Computed values

P_i in titanium (P6_3/mmc, no. 194) (1 bar P2 atmosphere, in the absence of compound formation) was studied in r2SCAN+rVV10 on rescaled r2SCAN geometries (remark: not checked against measurements; beyond the dilute limit, so only a formal value), where its log10 of the equilibrium concentration of dissolved P in atoms per host atom at 100 °C equals 25.1, its log10 of the equilibrium concentration of dissolved P in atoms per host atom at 400 °C equals 11.7 and its log10 of the equilibrium concentration of dissolved P in atoms per host atom at 800 °C equals 5.6.